Calculated properties

Task: estimate the r²SCAN+rVV10 result for the etch step (*Si)2(*SiCl)SiCl + HCl(g) → (*Si)2SiCl2 + *SiHCl (HCl breaking the Si-Si dimer bond; doped with As; As in place of a subsurface Si, two bonds from the site) on Si(100)-(2×1), with one Cl on each dimer atom (1.18 nm² cell) (remark: a state is metallic, and so sensitive to the k-mesh; for very heavy doping, and the dopant's effect is uncertain by about 0.1 eV).
Answer: new Si-Cl bond length in the product 2.06 angstrom and new Si-H bond length in the product 1.51 angstrom